Simulation summary

Formula; Symmetry; Theory; Remark; Relative energy vs. the Pmc21 polymorph [meV/atom]
monoclinic BaRuN3; C2/m; TPSS; doubtful: it includes the strain energy of another functional's geometry; 8.210